{"compound": "CdFe2Tm6", "space_group": "No. 71", "method": "r2SCAN", "bulk modulus [GPa]": 56}